LaFeC2 (Cc, no. 9) (on the lattice of CeFeC2) was studied in HISS, where its magnetic moment equals 0.36 μB/atom.